First-principles data

Formula  Space group  Theory  Elastic Debye temperature [K]
CdZn₂STe₂  P3m1  DFT (PBEsol)  222.9